Simulation summary

Hf₂SrBaO₆ (space group I4̄2m, tetragonal) (+2% equibiaxial strain in (110)) was studied in PET-OMAD-S (machine-learned potential), where its strain energy per atom equals 11.90 meV/atom and its average in-plane stress (tensile positive) equals 6.605 GPa.
Ti₃ZrO₈ (space group C222, orthorhombic) (uniaxial strain ∥ [001]: -2.4%, transverse dimensions constant) was studied in DFT (PBE), where its strain energy per atom equals 6.956 meV/atom and its uniaxial stress (tension positive) equals -7.071 GPa.
Within DFT-LDA, B2NP (space group P3m1) (-0.5% uniaxial strain along [1-100]) is found to have a strain energy per atom of 0.314 meV/atom and a uniaxial stress (tension positive) of -2.361 GPa.
Within GFN1-xTB (tight binding), 2H-WSe₂ (space group P6₃/mmc, hexagonal) (-1.5% uniaxial deformation along [0001]) is found to have a strain energy per atom of 1.083 meV/atom and a uniaxial stress (tension positive) of -1.268 GPa.
Zn₂SeTe (space group R3m, rhombohedral) (-2.4% equibiaxial strain in (0001)) was studied in DFT (PBEsol), where its strain energy per atom equals 12.24 meV/atom.
LiNa₅F₆ (space group C2/m, monoclinic) (-1% uniaxial deformation along [100]) was studied in PET-MAD-S 1.6 (machine-learned potential), where its strain energy per atom equals 0.292 meV/atom and its uniaxial stress (tension positive) equals -0.812 GPa.
VNbTi₂S₈ (space group Pmmm, orthorhombic) (sheared by +1.5% between the [010] and [100] axes) was studied in AM05 (remark: doubtful), where its strain energy per atom equals 0.708 meV/atom and its shear stress equals 0.790 GPa.
Within PET-OMat-S (machine-learned potential), Nb₈CN₇ (space group P3̄m1, trigonal) (sheared by +3% between the [11̄00] and [0001] axes) is found to have a strain energy per atom of 4.722 meV/atom and a shear stress of 4.692 GPa.
Within GFN1-xTB (tight binding), GaIn₅N₆ (space group P3m1, trigonal) (+3% (0001) biaxial strain, out-of-plane dimension fixed) is found to have a strain energy per atom of 15.40 meV/atom and an average in-plane stress (tensile positive) of 4.658 GPa.
SnSi₃O₈ (space group P2/m, monoclinic) (+1.6% (001) biaxial strain, out-of-plane dimension fixed) was studied in rigid-ion Morse (force field), where its strain energy per atom equals 9.046 meV/atom and its average in-plane stress (tensile positive) equals 9.474 GPa.
AlGaIn₂Sb₄ (space group P3m1, trigonal) (-2.4% equibiaxial strain in (0001)) was studied in DFT (PBEsol), where its strain energy per atom equals 12.10 meV/atom and its average in-plane stress (tensile positive) equals -2.632 GPa.
Within DFT (PBEsol), La2NCl3 (space group Ibam) (+1% biaxial strain in the (001) plane, other dimensions held) is found to have a strain energy per atom of 1.372 meV/atom and an average in-plane stress (tensile positive) of 1.033 GPa.
HfGe₂SiO₈ (space group Pm, monoclinic) (+1.6% equibiaxial strain in (001)) was studied in DFT (PBEsol), where its strain energy per atom equals 5.725 meV/atom and its average in-plane stress (tensile positive) equals 5.886 GPa.
Ge3SiO8 (space group R-3) (-0.8% uniaxial strain along [1-100]) was studied in MACE-MPA-0 (machine-learned potential), where its strain energy per atom equals 0.683 meV/atom and its uniaxial stress (tension positive) equals -3.167 GPa.
SnGe₂SeTe₂ (space group P3m1, trigonal) (-0.75% equibiaxial strain in (0001)) was studied in DFT (PBEsol), where its strain energy per atom equals 0.863 meV/atom and its average in-plane stress (tensile positive) equals -0.683 GPa.
Within PET-OMat-S (machine-learned potential), Co₂RhIr (space group Cm, monoclinic) (+1% uniaxial deformation along [010]) is found to have a strain energy per atom of 1.131 meV/atom and a uniaxial stress (tension positive) of 2.895 GPa.